First-principles data

CdAlRhS4 (space group P4122) by r2SCAN shifted to the HSE06 gap => lowest photon energy with direct absorption coefficient α_dir ≥ 1 μm⁻¹ 2.98 eV, calculated onset–gap separation (E_onset − E_gap) 0.34 eV, lowest photon energy with direct absorption coefficient α_dir ≥ 10 μm⁻¹ 3.15 eV, optical absorption coefficient for vertical transitions at a wavelength of 589 nm 0.00 per μm, η_max of an ideal 0.5 μm thick solar cell (direct transitions only) 4.2 %
C3H12N12O2 (space group P-1) by r2SCAN+rVV10 shifted to the HSE06 gap => lowest photon energy with direct absorption coefficient α_dir ≥ 1 μm⁻¹ 4.49 eV, calculated onset–gap separation (E_onset − E_gap) 0.04 eV, lowest photon energy with direct absorption coefficient α_dir ≥ 10 μm⁻¹ 4.49 eV, optical absorption coefficient for vertical transitions at a wavelength of 589 nm 0.00 per μm, η_max of an ideal 0.5 μm thick solar cell (direct transitions only) 0.0 %
RbNa2CuS2 (space group I4/mmm) by r2SCAN+rVV10 shifted to the HSE06 gap => lowest photon energy with direct absorption coefficient α_dir ≥ 1 μm⁻¹ 3.86 eV, calculated onset–gap separation (E_onset − E_gap) 0.72 eV, lowest photon energy with direct absorption coefficient α_dir ≥ 10 μm⁻¹ 4.49 eV, optical absorption coefficient for vertical transitions at a wavelength of 589 nm 0.00 per μm, η_max of an ideal 0.5 μm thick solar cell (direct transitions only) 0.3 %
NaCa2CrCl8 (space group P2/m) by r2SCAN+U+rVV10 shifted to the HSE06 gap => lowest photon energy with direct absorption coefficient α_dir ≥ 1 μm⁻¹ 3.81 eV, calculated onset–gap separation (E_onset − E_gap) 0.03 eV, lowest photon energy with direct absorption coefficient α_dir ≥ 10 μm⁻¹ 4.85 eV, optical absorption coefficient for vertical transitions at a wavelength of 589 nm 0.00 per μm, η_max of an ideal 0.5 μm thick solar cell (direct transitions only) 0.2 %
In2PaBr4Cl2 (space group C2/m) by r2SCAN+rVV10 shifted to the HSE06 gap => lowest photon energy with direct absorption coefficient α_dir ≥ 1 μm⁻¹ 4.13 eV, calculated onset–gap separation (E_onset − E_gap) 1.18 eV, lowest photon energy with direct absorption coefficient α_dir ≥ 10 μm⁻¹ 5.20 eV, optical absorption coefficient for vertical transitions at a wavelength of 589 nm 0.00 per μm, η_max of an ideal 0.5 μm thick solar cell (direct transitions only) 1.1 %
Ba2Sr3CaS6 (space group C2/m) by r2SCAN+rVV10 shifted to the HSE06 gap => lowest photon energy with direct absorption coefficient α_dir ≥ 1 μm⁻¹ 3.63 eV, calculated onset–gap separation (E_onset − E_gap) 0.35 eV, lowest photon energy with direct absorption coefficient α_dir ≥ 10 μm⁻¹ 3.87 eV, optical absorption coefficient for vertical transitions at a wavelength of 589 nm 0.00 per μm, η_max of an ideal 0.5 μm thick solar cell (direct transitions only) 0.7 %
Rb5CrCl8 (space group Cmmm) by r2SCAN+U+rVV10 shifted to the HSE06 gap => lowest photon energy with direct absorption coefficient α_dir ≥ 1 μm⁻¹ 4.64 eV, calculated onset–gap separation (E_onset − E_gap) 0.37 eV, lowest photon energy with direct absorption coefficient α_dir ≥ 10 μm⁻¹ 4.83 eV, optical absorption coefficient for vertical transitions at a wavelength of 589 nm 0.00 per μm, η_max of an ideal 0.5 μm thick solar cell (direct transitions only) 0.0 %
C10H14Cu2I2N4Se2 (space group P21/c) by r2SCAN+rVV10 shifted to the HSE06 gap => lowest photon energy with direct absorption coefficient α_dir ≥ 1 μm⁻¹ 3.56 eV, calculated onset–gap separation (E_onset − E_gap) 0.01 eV, lowest photon energy with direct absorption coefficient α_dir ≥ 10 μm⁻¹ 3.63 eV, optical absorption coefficient for vertical transitions at a wavelength of 589 nm 0.00 per μm, η_max of an ideal 0.5 μm thick solar cell (direct transitions only) 1.0 %
Hg3MnS2F6 (space group P-3m1) by r2SCAN+U+rVV10 shifted to the HSE06 gap => lowest photon energy with direct absorption coefficient α_dir ≥ 1 μm⁻¹ 4.86 eV, calculated onset–gap separation (E_onset − E_gap) 0.59 eV, lowest photon energy with direct absorption coefficient α_dir ≥ 10 μm⁻¹ 5.03 eV, optical absorption coefficient for vertical transitions at a wavelength of 589 nm 0.00 per μm, η_max of an ideal 0.5 μm thick solar cell (direct transitions only) 0.0 %
TlCdMoF7 (space group Cmcm) by r2SCAN+U shifted to the HSE06 gap => lowest photon energy with direct absorption coefficient α_dir ≥ 1 μm⁻¹ 5.31 eV, calculated onset–gap separation (E_onset − E_gap) 1.57 eV, lowest photon energy with direct absorption coefficient α_dir ≥ 10 μm⁻¹ 6.10 eV, optical absorption coefficient for vertical transitions at a wavelength of 589 nm 0.00 per μm, η_max of an ideal 0.5 μm thick solar cell (direct transitions only) 0.0 %
TlYCrBr6 (space group C2) by r2SCAN+U+rVV10 shifted to the HSE06 gap => lowest photon energy with direct absorption coefficient α_dir ≥ 1 μm⁻¹ 2.95 eV, calculated onset–gap separation (E_onset − E_gap) 0.06 eV, lowest photon energy with direct absorption coefficient α_dir ≥ 10 μm⁻¹ 5.37 eV, optical absorption coefficient for vertical transitions at a wavelength of 589 nm 0.00 per μm, η_max of an ideal 0.5 μm thick solar cell (direct transitions only) 2.4 %
GeO (space group Imm2) by r2SCAN+rVV10 shifted to the HSE06 gap => lowest photon energy with direct absorption coefficient α_dir ≥ 1 μm⁻¹ 3.49 eV, calculated onset–gap separation (E_onset − E_gap) 0.30 eV, lowest photon energy with direct absorption coefficient α_dir ≥ 10 μm⁻¹ 4.06 eV, optical absorption coefficient for vertical transitions at a wavelength of 589 nm 0.00 per μm, η_max of an ideal 0.5 μm thick solar cell (direct transitions only) 1.3 %